First-principles data

| compound | symmetry | case | theory | result |
|---|---|---|---|---|
| YAlO3 | Pnma | Mn on Y's site | r²SCAN with HSE06 band edges | unpaired electrons (charge +3) 1; unpaired electrons (charge +1) 3; unpaired electrons (charge 0) 4; unpaired electrons (charge -1) 5; unpaired electrons (charge -2) 4 |
| Ba2Pd(AsO4)2 | C2/m | (10-1) surface, ending in O over O, from the bulk band edges | r²SCAN | ionization energy 6.36 eV |